Calculated properties

Crystal & System & Theory & H-B Mayer bond order (extra bond between the reactants) & Hirshfeld fragment charge (first reactant) [e] \\
\hline
the reactant complex of the gas-phase ligand exchange TaH2F3 + BH3 → TaH3F2 + BH2F & singlet & ωB97X-D3(BJ) & 0.64 & 0.08 \\